Simulation summary

| Formula | Space group | Theory | Remark | Result |
|---|---|---|---|---|
| monoclinic BaGa$_2$SnS$_6$ | C2/c | r2SCAN+rVV10 | - | elastic constant (C44) 28.5 GPa; elastic constant (C55) 26.9 GPa; elastic constant (C66) 15.5 GPa; elastic constant (C15) 2.3 GPa; elastic constant (C25) 5.8 GPa; elastic constant (C35) -7.7 GPa |
| cubic HfGa$_3$ | Pm$\bar{3}$m | DFT (r2SCAN) | - | states at the Fermi level 0.33 per eV per atom |
| orthorhombic Y$_3$RhB$_7$ | Cmcm | DFT (r2SCAN) | metallic, and in good metals electrons carry most of the heat | bulk over shear modulus 1.22; longitudinal sound speed 7.92 km/s; transverse sound speed 4.96 km/s; mean sound speed 5.46 km/s; Debye temperature 715 K; minimum lattice thermal conductivity 1.9 W/(m K) |
| cubic V$_2$MnCo$_3$Ga$_2$ | Pn$\bar{3}$m | DFT (r2SCAN) | - | colour CIELAB (L*) 82; colour CIELAB (a*) -5; colour CIELAB (b*) -2; colour CIELAB (C*) 5 |